Computed values

amorphous phase of In-Ga-Zn-O with 3:1:1 cation stoichiometry, O atom (neighbours Zn at 1.92 Å (which has 4 O), Zn at 1.97 Å (5 O), Zn at 1.98 Å (5 O), In at 2.13 Å (6 O)), defect-free, quenched sample 3, rearranged to a lower-energy structure, broadened by 1 eV, energy axis aligned to the experimental ZnO peak / r2SCAN with half a core hole (remark: such values missed their lab check; a learned potential made the glass) / onset of the O K-edge absorption (where the cross-section reaches 0.25 Mb) 532.25 eV / centroid of the O K-edge absorption (over 528 to 548 eV) 538.89 eV / peak energy of the O K-edge absorption (1st of 2 peaks) 535.4 eV / peak energy of the O K-edge absorption (2nd of 2 peaks) 539.2 eV
amorphous In-Ga-Zn oxide (In:Ga:Zn = 2:1:1), O atom (neighbours Zn at 2.03 Å (which has 4 O), Zn at 2.03 Å (4 O), In at 2.13 Å (6 O), In at 2.25 Å (6 O)), defect-free, quenched sample 4, 1 eV broadening, energy scale calibrated to ZnO's measured peak / r2SCAN with a full core hole (remark: such values missed their lab check; a learned potential made the glass) / onset of the O K-edge absorption (where the cross-section reaches 0.25 Mb) 531.84 eV / centroid of the O K-edge absorption (over 528 to 548 eV) 538.17 eV / peak energy of the O K-edge absorption (1st of 4 peaks) 533.4 eV / peak energy of the O K-edge absorption (2nd of 4 peaks) 535.5 eV / peak energy of the O K-edge absorption (3rd of 4 peaks) 537.4 eV / peak energy of the O K-edge absorption (4th of 4 peaks) 547.1 eV